Computed values

formula  case  functional  remark  (-/0) thermodynamic transition level above the valence band edge [eV]  (-/0) thermodynamic transition level below the conduction band edge [eV]
alpha-KHF2  S_F defect  r2SCAN with HSE06 band edges  further charges may be stable  5.26  4.14